Simulation summary

With HSE06 hybrid DFT, we obtain for K3VS4 (I-43m) a theoretical energy band gap of 2.46 eV.
With DFT (PBE), we obtain for Y2ThURu4 (I-42m) a net spin moment of 0.00 μB/atom.
Calculations on CoHfF6 (R-3) with harmonic phonons (r2SCAN+U, with PBEsol+U's Born charges) yield a lowest optical phonon frequency at Γ from r2SCAN+U (negative if imaginary) of 86 1/cm, a r2SCAN+U maximum zone-center phonon frequency without the nonanalytic correction of 651 1/cm, a lowest phonon frequency at cell-doubling wave vectors (r2SCAN+U, negative if imaginary) of 43 1/cm, a frequency of the most unstable phonon mode from r²SCAN+U (negative, or 0 if all modes are stable) of 0 1/cm, a highest lattice vibrational frequency from r2SCAN with a Hubbard U correction of 651 1/cm and a mean phonon wavenumber at the r²SCAN+U level of 266 1/cm.
Calculations on Mn2Cu3Ge (P6_3/mmc) with r2SCAN meta-GGA yield an atomic volume of 13.4 Å3/atom.
Calculations on Li3U4O12 (P312) with r2SCAN meta-GGA (remark: the magnetic order is undecided) yield a net spin moment of 0.05 μB/atom.
Calculations on Sr3Cr4O7 (I4/mmm) with r2SCAN+U yield a net spin moment of 0.00 μB/atom.
Calculations on CaHBr (P4/nmm) with r2SCAN+rVV10 yield a mass density of 3.47 g/cc, a formation energy with respect to competing phases of -42 meV/atom and a crystal binding energy relative to isolated atoms of 3.56 eV atom⁻¹. In experiments on CaHBr (P4/nmm), the density is 3.41 g/cm³ (PbFCl type).
With r2SCAN meta-GGA, we obtain for Hf4O5S3 (R3) a formation energy from the elements of -2.95 eV atom⁻¹.
With HSE06 hybrid DFT, we obtain for PdI2Br (Cc) a theoretical energy band gap of 0.80 eV.
With DFT (PBE), we obtain for CoPd2H2 (I4/mmm) a formation energy from the elements of 0.10 eV atom⁻¹.
Calculations on CaMgN2 (P6_3/mmc) with HSE06 hybrid DFT yield an atomic volume of 12.1 Å3/atom.
Calculations on YAlC (Cmcm) with r2SCAN meta-GGA yield a formation energy from the elements of -0.51 eV atom⁻¹.
With r2SCAN+U, we obtain for K2NiPdF6 (P4/mmm) an atomic volume of 14.2 Å3/atom.
With r2SCAN meta-GGA, we obtain for hafnium oxysulfide (HfOS) (P4/nmm) an atomic volume of 13.5 Å3/atom.
Calculations on Er2Mg3Sb4 (P-3m1) with r2SCAN meta-GGA yield an atomic volume of 28.9 Å3/atom.
Calculations on RbTi2F7 (P4/mmm) with r2SCAN+U yield a net spin moment of 0.00 μB/atom.
With r2SCAN meta-GGA, we obtain for YPtAs-type BaPtAs a formation energy from the elements of -1.13 eV atom⁻¹.
Calculations on CaHg2Al2 (I4/mmm) (no spin) with r2SCAN meta-GGA yield a formation energy from the elements of -0.32 eV atom⁻¹.
Calculations on Li11Co2N7 (C2) (no spin) with r2SCAN meta-GGA yield a formation energy from the elements of -0.33 eV atom⁻¹.
With HSE06 hybrid DFT, we obtain for Y2SiS (R-3m) a theoretical energy band gap of 0.00 eV.
With r2SCAN meta-GGA, we obtain for NaLa2Ir (Fm-3m) an atomic volume of 25.6 Å3/atom.
With r2SCAN meta-GGA, we obtain for Li5Cu3Re8O32 (P3) a bulk modulus (K) of 6 GPa, a shear modulus μ of 2 GPa and a tensile modulus of 4 GPa.
Calculations on La2ThSnS6 (P21/m) with r2SCAN+rVV10 yield a net spin moment of 0.00 μB/atom.
With r2SCAN+U, we obtain for dibarium ferrite (Ba2Fe2O5) (Pbam) a theoretical smallest direct band-gap energy Eg,dir of 2.64 eV.